| Compound | Case | Functional | Remark | Integrated s spin density within the atom's PAW sphere [electrons] | p-electron spin moment of the atom within its PAW sphere [electrons] |
|---|---|---|---|---|---|
| amorphous Ga-Zn-O with Ga:Zn = 1:1 | O atom (neighbours Ga at 1.83 Å (which has 3 O), Zn at 1.94 Å (4 O), Zn at 1.98 Å (4 O); 2.82 Å from the defect) at an O vacancy holding one H (charge 0; as H on metal; the missing O was bonded to 2 Ga and 1 Zn; nearest metals Zn at 1.8 Å, Ga at 1.9 Å, Ga at 2.1 Å, Zn at 3.4 Å and Ga at 3.5 Å) | LAK on r²SCAN geometries | a learned potential made the glass; this form is never the stable one in HSE06 | 0.004 | 0.056 |